Relaxed structures from a DFT study of interstitial Cu at the In core of the Lomer edge dislocation in InP (F-43m)

They can include metastable forms and reference structures, such as a clean host or a free molecule. Learned potentials proposed many of the starting structures, and made any amorphous part.

The defect in the dipole's cell (CuIn280P280, net moment 0.5 μB), relaxed in r2SCAN:
561
Lattice="20.6708 -20.9767 -2.0937 20.6722 20.9767 2.0832 0 0 16.707" pbc="T T T"
In 20.7 -18.761 -0.005
P 22.857 -17.256 -0.006
P 18.731 -17.203 -0.005
In 21.266 -12.773 -0.007
In 25.398 -12.805 -0.006
In 17.21 -12.651 -0.005
In 13.133 -12.455 -0.004
P 27.554 -11.354 -0.008
P 23.349 -11.263 -0.006
P 19.283 -11.205 -0.005
P 11.022 -11.101 -0.004
P 15.232 -11.102 -0.003
In 8.968 -6.95 0.005
In 13.105 -6.93 0.001
In 17.198 -6.839 -0.002
In 21.208 -6.744 -0.006
In 25.364 -6.737 -0.007
In 29.587 -6.658 -0.008
In 33.797 -6.659 -0.008
P 11.026 -5.553 0.011
P 15.117 -5.441 0.001
P 19.13 -5.231 -0.004
P 23.24 -5.227 -0.006
P 27.419 -5.178 -0.007
P 35.966 -5.179 -0.01
P 31.692 -5.07 -0.008
In 9.673 -1.181 0.014
In 12.415 -1.245 -0.008
In 1.558 -0.763 0.003
In 5.705 -0.831 0.016
In 16.328 -0.847 -0.003
In 20.479 -0.768 -0.005
In 24.688 -0.737 -0.006
In 28.96 -0.652 -0.008
In 34.424 -0.652 -0.009
In 38.695 -0.735 -0.01
P 6.934 -5.487 0.058
P 20.227 -20.207 2.082
In 23.123 -15.781 2.081
In 19.006 -15.741 2.083
P 25.282 -14.316 2.081
P 21.112 -14.246 2.082
P 17.116 -14.083 2.083
In 19.3 -9.759 2.084
In 23.368 -9.76 2.082
In 27.55 -9.802 2.08
In 11.029 -9.707 2.089
In 15.223 -9.701 2.086
P 8.924 -8.344 2.094
P 13.123 -8.331 2.089
P 17.273 -8.258 2.086
P 25.454 -8.258 2.081
P 21.316 -8.222 2.083
P 29.62 -8.215 2.08
In 11.017 -4.131 2.091
In 7.057 -4.009 2.108
In 14.986 -4.017 2.086
In 18.902 -3.767 2.084
In 23.019 -3.74 2.082
In 27.266 -3.663 2.081
In 36.116 -3.663 2.079
In 31.692 -3.516 2.08
P 9.07 -2.576 2.074
P 12.967 -2.585 2.089
P 5.247 -2.282 2.091
P 16.791 -2.281 2.085
P 20.881 -2.221 2.083
P 25.046 -2.208 2.082
P 38.336 -2.207 2.078
P 29.362 -2.115 2.081
P 34.021 -2.114 2.08
In 8.506 2.012 2.089
In 13.536 2.008 2.086
In 4.208 2.19 2.091
In 17.832 2.182 2.083
In 22.012 2.212 2.083
In 26.096 2.25 2.082
In 37.29 2.251 2.078
In 29.917 2.751 2.081
In 33.469 2.753 2.078
P 11.02 3.204 2.085
P 6.461 3.609 2.085
P 15.582 3.606 2.083
P 19.854 3.716 2.083
P 23.981 3.77 2.082
P 27.809 4.067 2.082
P 35.577 4.068 2.078
P 31.692 4.468 2.08
In 8.945 8.01 2.086
In 13.099 8.007 2.086
In 17.317 8.168 2.084
In 21.452 8.206 2.079
In 25.504 8.323 2.082
In 29.584 8.522 2.08
P 11.022 9.601 2.086
P 15.161 9.621 2.085
P 19.366 9.712 2.083
P 23.436 9.779 2.076
P 27.481 9.872 2.082
In 25.501 14.125 2.091
In 17.348 14.238 2.085
In 21.502 14.231 2.085
P 19.472 15.75 2.084
P 23.583 15.745 2.086
In 20.7 -18.761 4.169
P 22.857 -17.256 4.169
P 18.731 -17.203 4.171
In 21.267 -12.774 4.172
In 25.398 -12.805 4.168
In 17.211 -12.652 4.172
In 13.137 -12.46 4.173
P 27.554 -11.354 4.168
P 23.349 -11.263 4.17
P 19.284 -11.205 4.172
P 11.025 -11.111 4.174
P 15.233 -11.104 4.173
In 8.952 -6.929 4.174
In 13.096 -6.921 4.173
In 17.192 -6.834 4.172
In 21.206 -6.743 4.171
In 25.362 -6.737 4.169
In 29.587 -6.658 4.168
In 33.796 -6.659 4.168
P 11.019 -5.543 4.174
P 6.932 -5.447 4.174
P 15.111 -5.435 4.173
P 19.127 -5.23 4.171
P 23.239 -5.227 4.17
P 27.418 -5.178 4.17
P 35.965 -5.179 4.167
P 31.692 -5.07 4.168
In 9.651 -1.224 4.174
In 12.39 -1.22 4.174
In 1.561 -0.764 4.176
In 5.717 -0.839 4.175
In 16.324 -0.846 4.172
In 20.478 -0.767 4.171
In 24.688 -0.736 4.171
In 28.959 -0.652 4.169
In 34.424 -0.651 4.168
In 38.695 -0.735 4.166
P 7.933 0.614 4.174
P 14.109 0.615 4.173
P 3.749 0.74 4.176
P 18.291 0.738 4.172
P 22.484 0.768 4.171
P 26.694 0.833 4.17
P 36.69 0.834 4.167
P 30.576 1.372 4.17
P 32.809 1.374 4.167
In 11.021 4.804 4.173
In 6.657 5.104 4.175
In 15.387 5.1 4.172
In 19.59 5.191 4.17
In 23.707 5.233 4.17
In 27.695 5.5 4.169
In 35.691 5.5 4.166
In 31.693 5.819 4.168
P 8.921 6.44 4.174
P 13.122 6.437 4.173
P 17.433 6.658 4.172
P 21.601 6.729 4.168
P 25.596 6.892 4.17
P 29.587 7.131 4.168
P 33.798 7.13 4.166
In 11.021 11.166 4.174
In 15.162 11.173 4.173
In 19.343 11.213 4.172
In 23.409 11.212 4.173
In 27.493 11.271 4.171
P 17.259 12.717 4.173
P 25.437 12.709 4.178
P 13.094 12.762 4.174
P 21.396 12.752 4.172
In 19.691 17.236 4.173
In 23.806 17.211 4.174
P 21.828 18.757 4.172
In 7.057 -4.009 6.241
P 20.225 -20.205 6.258
In 23.125 -15.786 6.259
In 19.007 -15.741 6.26
P 25.278 -14.313 6.257
P 21.114 -14.249 6.26
P 17.117 -14.084 6.26
In 19.3 -9.758 6.259
In 23.369 -9.76 6.258
In 27.55 -9.802 6.256
In 11.028 -9.707 6.258
In 15.223 -9.7 6.259
P 8.924 -8.344 6.255
P 13.123 -8.331 6.257
P 17.273 -8.258 6.258
P 25.454 -8.258 6.258
P 21.316 -8.222 6.258
P 29.62 -8.215 6.257
In 11.017 -4.131 6.256
In 14.986 -4.017 6.26
In 18.902 -3.767 6.259
In 23.019 -3.74 6.258
In 27.266 -3.663 6.258
In 36.116 -3.663 6.255
In 31.692 -3.516 6.257
P 9.07 -2.576 6.273
P 12.967 -2.585 6.258
P 5.247 -2.282 6.259
P 16.791 -2.281 6.26
P 20.881 -2.221 6.259
P 25.046 -2.208 6.259
P 38.336 -2.207 6.254
P 29.362 -2.115 6.257
P 34.021 -2.115 6.256
In 8.506 2.012 6.26
In 13.537 2.008 6.26
In 4.208 2.19 6.26
In 17.833 2.183 6.259
In 22.012 2.213 6.26
In 26.096 2.251 6.259
In 37.289 2.251 6.255
In 29.916 2.752 6.258
In 33.469 2.754 6.255
P 11.02 3.204 6.263
P 6.461 3.609 6.264
P 15.582 3.607 6.262
P 19.855 3.718 6.26
P 23.981 3.771 6.259
P 27.809 4.068 6.258
P 35.577 4.069 6.255
P 31.692 4.469 6.257
In 8.944 8.009 6.262
In 13.098 8.007 6.261
In 17.314 8.167 6.261
In 21.444 8.197 6.259
In 25.503 8.321 6.259
In 29.583 8.519 6.257
P 11.022 9.601 6.262
P 15.159 9.621 6.261
P 19.363 9.71 6.26
P 23.428 9.765 6.259
P 27.481 9.869 6.258
In 25.517 14.141 6.258
In 17.348 14.238 6.261
In 21.503 14.231 6.26
P 19.472 15.749 6.26
P 23.583 15.744 6.259
In 20.701 -18.762 8.347
P 22.86 -17.261 8.349
P 18.732 -17.204 8.348
In 21.266 -12.773 8.347
In 25.397 -12.804 8.345
In 17.21 -12.651 8.348
P 27.554 -11.353 8.345
P 23.349 -11.262 8.347
P 19.283 -11.204 8.347
P 15.232 -11.102 8.348
In 8.968 -6.95 8.344
In 13.105 -6.929 8.345
In 17.198 -6.839 8.347
In 21.208 -6.744 8.347
In 25.364 -6.737 8.346
In 29.587 -6.658 8.345
In 33.797 -6.659 8.345
P 11.025 -5.553 8.336
P 6.934 -5.487 8.291
P 15.117 -5.441 8.344
P 19.13 -5.231 8.347
P 23.24 -5.227 8.347
P 27.419 -5.178 8.346
P 35.966 -5.179 8.344
P 31.692 -5.07 8.345
In 9.673 -1.181 8.333
In 1.557 -0.763 8.349
In 5.705 -0.831 8.334
In 16.328 -0.847 8.347
In 20.479 -0.767 8.347
In 24.688 -0.736 8.347
In 28.96 -0.652 8.345
In 34.424 -0.652 8.345
In 38.694 -0.735 8.342
P 3.742 0.747 8.349
P 18.292 0.738 8.348
P 22.484 0.768 8.348
P 26.694 0.833 8.346
P 36.69 0.835 8.343
P 30.576 1.372 8.346
P 32.809 1.374 8.344
In 11.021 4.807 8.348
In 6.654 5.111 8.348
In 15.388 5.103 8.349
In 23.707 5.233 8.348
In 27.696 5.5 8.348
In 35.692 5.5 8.344
In 31.693 5.819 8.346
P 25.597 6.892 8.348
P 29.588 7.131 8.347
P 33.799 7.13 8.346
In 11.021 11.166 8.35
In 15.162 11.173 8.35
In 19.343 11.213 8.348
In 23.409 11.211 8.345
In 27.493 11.271 8.345
P 17.259 12.717 8.349
P 25.437 12.709 8.339
P 21.396 12.752 8.347
In 19.691 17.236 8.348
In 23.806 17.211 8.344
P 21.828 18.757 8.347
In 13.133 -12.455 8.35
P 11.022 -11.101 8.351
In 12.416 -1.245 8.355
P 7.925 0.62 8.359
P 14.107 0.613 8.351
In 19.591 5.192 8.35
P 8.921 6.441 8.351
P 13.123 6.439 8.35
P 17.434 6.66 8.35
P 21.602 6.73 8.351
P 13.094 12.762 8.35
In 6.991 -4.022 10.302
P 20.231 -20.207 10.436
In 23.123 -15.783 10.435
In 19.006 -15.741 10.436
P 25.278 -14.311 10.434
P 21.113 -14.247 10.436
P 17.117 -14.082 10.436
In 19.301 -9.759 10.436
In 23.369 -9.76 10.435
In 27.551 -9.802 10.434
In 11.028 -9.703 10.441
In 15.224 -9.702 10.436
P 8.921 -8.337 10.439
P 13.125 -8.331 10.435
P 17.275 -8.258 10.435
P 25.455 -8.258 10.434
P 21.316 -8.222 10.435
P 29.621 -8.215 10.433
In 11.038 -4.163 10.424
In 15.008 -4.033 10.436
In 18.908 -3.77 10.436
In 23.021 -3.741 10.435
In 27.267 -3.664 10.434
In 36.115 -3.663 10.432
In 31.692 -3.516 10.434
P 12.978 -2.61 10.432
P 5.228 -2.267 10.424
P 16.796 -2.281 10.435
P 20.884 -2.221 10.435
P 25.048 -2.208 10.436
P 38.335 -2.206 10.431
P 29.363 -2.115 10.434
P 34.021 -2.114 10.433
In 8.504 2.038 10.432
In 13.538 2.009 10.436
In 4.211 2.182 10.443
In 17.833 2.183 10.436
In 22.012 2.212 10.437
In 26.096 2.25 10.435
In 37.29 2.251 10.432
In 29.917 2.751 10.435
In 33.47 2.753 10.432
P 11.021 3.209 10.439
P 6.453 3.62 10.439
P 15.582 3.608 10.438
P 19.855 3.717 10.438
P 23.982 3.771 10.436
P 27.81 4.067 10.435
P 35.578 4.068 10.432
P 31.692 4.468 10.434
In 8.944 8.011 10.438
In 13.099 8.008 10.438
In 17.317 8.169 10.438
In 21.452 8.206 10.44
In 25.504 8.323 10.436
In 29.584 8.522 10.435
P 11.022 9.602 10.439
P 15.161 9.622 10.438
P 19.366 9.713 10.438
P 23.436 9.779 10.442
P 27.482 9.872 10.435
In 25.501 14.125 10.426
In 17.348 14.238 10.437
In 21.502 14.231 10.435
P 19.472 15.75 10.436
P 23.582 15.745 10.432
P 9.076 -2.595 10.458
In 20.701 -18.762 12.524
P 22.86 -17.261 12.521
P 18.732 -17.204 12.525
In 21.266 -12.773 12.524
In 25.398 -12.804 12.524
In 17.21 -12.651 12.525
In 13.135 -12.456 12.527
P 27.554 -11.353 12.522
P 23.349 -11.262 12.524
P 19.283 -11.204 12.525
P 11.023 -11.104 12.527
P 15.232 -11.102 12.526
In 8.947 -6.943 12.528
In 13.11 -6.936 12.526
In 17.202 -6.842 12.525
In 21.209 -6.744 12.524
In 25.365 -6.738 12.523
In 29.588 -6.659 12.522
In 33.799 -6.659 12.522
P 11.025 -5.558 12.527
P 6.973 -5.37 12.528
P 15.12 -5.444 12.526
P 19.131 -5.231 12.525
P 23.241 -5.227 12.524
P 27.419 -5.179 12.523
P 35.968 -5.179 12.521
P 31.693 -5.071 12.522
Cu 8.519 -3.456 12.527
In 12.484 -1.271 12.527
In 9.762 -1.04 12.527
In 5.735 -0.865 12.528
In 1.565 -0.764 12.53
In 16.345 -0.848 12.526
In 20.485 -0.769 12.525
In 24.691 -0.737 12.524
In 28.961 -0.653 12.522
In 34.425 -0.652 12.522
In 38.697 -0.735 12.52
P 7.918 0.646 12.528
P 14.128 0.62 12.527
P 3.767 0.724 12.529
P 18.301 0.741 12.525
P 22.488 0.769 12.525
P 26.696 0.833 12.524
P 36.692 0.834 12.521
P 30.578 1.371 12.523
P 32.811 1.374 12.521
In 11.021 4.81 12.527
In 6.654 5.113 12.528
In 15.388 5.103 12.526
In 19.591 5.191 12.526
In 23.708 5.233 12.525
In 27.697 5.499 12.524
In 35.692 5.501 12.52
In 31.694 5.819 12.522
P 8.92 6.443 12.527
P 13.123 6.44 12.527
P 17.434 6.66 12.527
P 21.603 6.729 12.526
P 25.598 6.892 12.524
P 29.588 7.131 12.522
P 33.798 7.131 12.521
In 11.022 11.166 12.527
In 15.164 11.173 12.527
In 19.348 11.215 12.526
In 23.425 11.228 12.531
In 27.494 11.271 12.523
P 17.262 12.717 12.526
P 25.457 12.736 12.534
P 13.096 12.762 12.527
P 21.403 12.756 12.525
In 19.688 17.236 12.524
In 23.79 17.212 12.516
P 21.821 18.763 12.523
P 20.225 -20.205 14.613
In 23.124 -15.785 14.61
In 19.006 -15.741 14.613
P 25.278 -14.313 14.612
P 21.114 -14.248 14.612
P 17.117 -14.082 14.613
In 19.301 -9.759 14.614
In 23.369 -9.76 14.613
In 27.551 -9.802 14.611
In 11.027 -9.703 14.614
In 15.224 -9.702 14.616
P 8.921 -8.337 14.617
P 13.125 -8.331 14.618
P 17.274 -8.258 14.616
P 25.455 -8.258 14.612
P 21.317 -8.222 14.613
P 29.621 -8.215 14.611
In 11.038 -4.163 14.631
In 15.008 -4.033 14.617
In 18.908 -3.77 14.614
In 23.021 -3.742 14.612
In 27.268 -3.664 14.612
In 36.115 -3.664 14.609
In 31.692 -3.516 14.61
P 9.076 -2.595 14.597
P 12.979 -2.61 14.623
P 5.228 -2.267 14.633
P 16.796 -2.282 14.616
P 20.884 -2.222 14.614
P 25.048 -2.208 14.613
P 38.335 -2.207 14.608
P 29.363 -2.115 14.611
P 34.021 -2.115 14.61
In 8.504 2.039 14.623
In 13.539 2.009 14.617
In 4.21 2.182 14.615
In 17.834 2.183 14.614
In 22.013 2.212 14.613
In 26.097 2.25 14.612
In 37.29 2.251 14.609
In 29.917 2.751 14.612
In 33.47 2.754 14.609
P 11.021 3.209 14.615
P 6.453 3.62 14.618
P 15.583 3.608 14.614
P 19.856 3.717 14.614
P 23.982 3.77 14.613
P 27.81 4.067 14.612
P 35.577 4.069 14.609
P 31.692 4.468 14.61
In 8.945 8.011 14.617
In 13.099 8.008 14.616
In 17.317 8.169 14.615
In 21.451 8.204 14.613
In 25.506 8.322 14.613
In 29.584 8.52 14.611
P 11.023 9.602 14.616
P 15.162 9.622 14.615
P 19.367 9.713 14.614
P 23.436 9.774 14.613
P 27.483 9.872 14.612
In 17.352 14.238 14.614
In 21.51 14.232 14.613
In 25.533 14.178 14.612
P 19.478 15.75 14.614
P 23.587 15.76 14.612
In 6.991 -4.021 14.754
P 7.925 0.62 16.697
P 14.107 0.612 16.702
P 3.742 0.747 16.709
P 18.292 0.738 16.701
P 22.484 0.768 16.702
P 26.695 0.833 16.7
P 36.69 0.834 16.697
P 30.577 1.371 16.7
P 32.81 1.374 16.697
In 11.021 4.807 16.707
In 6.654 5.111 16.708
In 15.388 5.103 16.703
In 19.591 5.191 16.703
In 23.708 5.233 16.701
In 27.697 5.499 16.7
In 35.692 5.501 16.697
In 31.694 5.819 16.699
P 8.921 6.441 16.705
P 13.123 6.439 16.704
P 17.434 6.66 16.703
P 21.603 6.729 16.701
P 25.598 6.892 16.701
P 29.588 7.131 16.7
P 33.799 7.131 16.698
In 11.022 11.166 16.704
In 15.164 11.173 16.704
In 19.348 11.215 16.702
In 23.425 11.228 16.694
In 27.494 11.27 16.701
P 17.262 12.717 16.703
P 25.457 12.736 16.689
P 13.096 12.761 16.704
P 21.402 12.755 16.701
In 19.688 17.236 16.703
In 23.791 17.212 16.709
P 21.822 18.762 16.703
